* NH adsorbed on Ru(10-11): rev-vdW-DF2 shortest bond from adsorbate N to surface Ru 2.12 Å, N-H bond length within the adsorbate 1.03 Å